First-principles data

With RPBE ΔSCF on r²SCAN+rVV10 geometries, we obtain for an O atom (in O3Ru; bonded to Ru) of the adsorbed product of the step RuO4 → RuO3* + O* on clean Ru(0001) (coverage 0.99 per nm²) (remark: its lab check passed, but had no case like this; the product may have lower forms) a core-level O 1s binding energy (from the Fermi level, calibrated to one measured line) of 529.52 eV.
Calculations on the etch step (*O)3Si(OH) + H2O(g) → (*O)2Si(OH)2 + *OH (H2O breaking the Si-O back bond, with a neighbouring group of the surface as the proton's relay) on amorphous SiO2 with 1.4 free OH per nm² (at the Si that starts bonded to O at 1.62, O at 1.64, O at 1.64 and O at 1.66 Å, whose 1.64 Å bond breaks, 1.45 nm² cell) with HSE06-D3(BJ)//r²SCAN+rVV10 (remark: one patch of a glass that a learned potential made; one site of one small amorphous model; other bonds change too; the product has a lower form; the surface is metastable, as it has a lower form) yield a computed gap of the thin slab with its surface states (with the products adsorbed) of 6.99 eV.